First-principles data

- HfGeO4 (space group Cmmm), -1.2% biaxial strain in the (100) plane: r2SCAN meta-GGA median energy of optical excitations 10.38 eV, strain energy per atom 5.849 meV per atom, average in-plane normal stress (+ tensile, − compressive) -6.975 GPa